DFT results

| Formula | Symmetry | System | Theory | Remark | Result |
|---|---|---|---|---|---|
| tetragonal BaNi2As2 | I4/mmm | - | LDA | - | DOS within ~0.2 eV of EF 0.768 states/eV per atom |
| CdMnS2 | Cm | uniaxial ε_[100] = +2.4%, ε⊥ = 0 | PBE | - | average nearest-neighbor distance 2.456 Å; shortest Cd–X distance (X in the first shell) 2.554 Å; maximum distance from Cd to its first-shell neighbors 2.584 Å |
| Rh4V4Si6Ge | I4/mmm | - | PBE | - | magnetic moment per atom 0.00 Bohr magnetons per atom |
| Au3Ag2 | P4/mmm | - | PBEsol | - | volume 16.9 Å3/atom |
| Ta2Nb3C2N3 | Amm2 | biaxially strained by +2% in the (001) plane | r2SCAN | - | a 2.926 Å; unit-cell edge length b 3.054 Å; c 25.56 Å; ρ 10.28 g/cm3; average nearest-neighbor distance 2.246 Å; shortest N–X distance (X in the first shell) 2.206 Å |
| Fe5Zn3Cr4O16 | C222 | - | r2SCAN | - | magnetic moment per atom 0.14 Bohr magnetons per atom |
| BaSrHfSnO6 | Pmmm | - | PBEsol | doubtful | hole effective mass (harmonic mean over directions) 1.136 m0 |
| Mg2SnTiO6 | Pmm2 | - | HSE06 | - | calculated Eg (direct) 3.868 eV |
| ordered Ga0.5Al0.5Bi | P-4m2 | uniaxial ε_[001] = +2%, ε⊥ = 0 | PET-OMat-S+D3(BJ) (machine-learned potential) | - | frequency of the lowest Γ-point optical mode (negative values denote imaginary frequencies) 34.65 cm⁻¹ |
| LaRu2As2 | I4/mmm | - | PET-OMAD-S (machine-learned potential) | without LO-TO splitting | maximum zone-center phonon frequency (no LO-TO splitting) 269 cm⁻¹ |
| GaVS2Se2 | P-4m2 | - | vdW-DF-cx | - | magnetic moment per atom 0.16 Bohr magnetons per atom |
| CsCl-type cobalt monosilicide | Pm-3m | biaxially strained by +3.6% in the (111) plane | PBEsol | - | calculated E_gap 0.00 eV |
| MnCoAl2 | P4/mmm | - | PBEsol | - | DOS within ~0.2 eV of EF 0.442 states/eV per atom; Fermi velocity averaged over the Fermi surface 3.979 10⁵ m/s; spin polarisation in the vicinity of the Fermi level -6.68 %; largest on-site spin moment 2.254 μB |
| Cs2FeCdC6N6 | Fm-3m | - | PBE | - | formation energy -0.18 eV atom⁻¹ |
| ordered AlP0.25Sb0.5As0.25 | Pm | - | HSE06 | - | calculated E_gap 1.20 eV |
| Ta2WMoSi8 | Cmm2 | - | MACE-MPA-0 (machine-learned potential) | - | volume 14.0 Å3/atom |